Simulation summary

- Lu(ClO4)3·3H2O in P-1, No. 2: DD-r²SCANH with spin-orbit coupling theoretical energy gap 10.77 eV
- ZnBe2Se3 in Fdd2, No. 43: HSE theoretical energy gap 3.51 eV
- W18Si36C in Pm, No. 6, nonmagnetic calculation: r²SCAN formation energy from the elements -0.22 eV atom⁻¹
- BiGeTe3 in R-3, No. 148: G0W0 with spin-orbit coupling theoretical energy gap 0.50 eV
- Zr5O2N5 in C2/m, No. 12, Cl(i) center: r²SCAN change in total cell magnetisation on addition of one chlorine atom 0.00 Bohr magnetons
- MgHgZn2Se4 in I-42m: r²SCAN+rVV10 static relative permittivity 10.7
- In2GeSe in I-42d, No. 122, (001) slab: r²SCAN+rVV10 γ_surf 0.75 J/m²
- Ni15PdSi8O32 in C2/m: r²SCAN+U (remark: the magnetic order is undecided) net magnetization 0.07 Bohr magnetons per atom
- ordered BeSnAs0.5P1.5 in C2, No. 5, Cu(i) center: a hydrogen-like model (on r²SCAN's band mass) (remark: a hydrogen-like estimate) defect donor level below the conduction band edge 0.03 eV, deepest defect transition level, from the nearer of the VBM and CBM 0.03 eV
- Y2CTe in P63/mmc, (10-11) surface: r²SCAN γ_surf 0.99 J/m²
- Lu4Al2O9 in P21/c, interstitial Cl: r²SCAN (remark: with the framework broken) Cl binding energy (one added atom) -1.56 eV
- Nb5Ga13 in Cmmm, No. 65, (191) slab, slab: large: learned potential, on a structure that it relaxed and DFT didn't MLIP adsorption energy of F (MLIP-relaxed structure, no DFT relaxation) -1.249 eV
- hercynite (FeAl2O4), (100) slab: RPBE E_ads(H) from RPBE -0.31 eV, E_ads(Cl) from RPBE -1.92 eV, difference in energy of adsorption (H minus Cl) at the GGA-RPBE level 1.61 eV
- AlGeSe in R-3m: r²SCAN elastic shear modulus 18 GPa, modulus of elasticity 44 GPa
- ordered Ta0.5Nb0.5 in Pm-3m, No. 221, (110) slab: r²SCAN γ_surf 2.37 J/m²
- Cd2GeSiAs4 in I-4: r²SCAN+rVV10 theoretical energy gap 0.65 eV
- K2HgGeTe4 in I-42m, No. 121: HSE theoretical energy gap 0.91 eV
- Nb3AlC2 in P63/mmc, No. 194, F(i) center: r²SCAN F binding energy (one added atom) 2.42 eV, V(host + one F atom) − V(host) 5.2 Å3, change in total cell magnetisation on addition of one fluorine atom 0.00 Bohr magnetons
- YNiRh2B in P4/mmm, No. 123: r²SCAN ρ 8.71 g/cm3, energy relative to the most stable decomposition products -22 meV/atom, crystal binding energy relative to isolated atoms 5.91 eV atom⁻¹, density of states at the Fermi level 0.05 per eV per atom
- RbSm2CuSe4 in Cmcm, No. 63: r²SCAN hydrogenic donor binding energy 62.7 meV, effective Bohr radius of a hydrogenic donor 7.8 angstrom, effective static dielectric constant seen by a point charge 14.9
- MgCu5 in R32, No. 155, (10-14) slab: r²SCAN γ_surf 1.35 J/m²
- YAl7N8 in Cm: r²SCAN formation energy from the elements -1.52 eV atom⁻¹
- ordered MgTe0.5Se0.5 in R3m, No. 160: r²SCAN+rVV10 elastic shear modulus 15 GPa, modulus of elasticity 40 GPa
- KLi2PSe4 in I-42m: r²SCAN+rVV10 formation energy from the elements -0.97 eV atom⁻¹